Calculated properties

| formula | symmetry | case | theory | remark | result |
|---|---|---|---|---|---|
| Ca2SnO4 | Pbam | wavelength: 203, thickness: 2000, diameter: 50, bias: 3, gap: HSE06, bands: semilocal, shift: 1.24 | HSE06, with r2SCAN's spin-orbit correction and a shift set by hand | with an input set by hand | calculated photodiode band gap 5.74 eV |
| tetragonal MnZn$_3$S$_4$ (001) surface | No. 121 | - | r2SCAN+rVV10 | - | surface formation energy 0.89 J/m2 |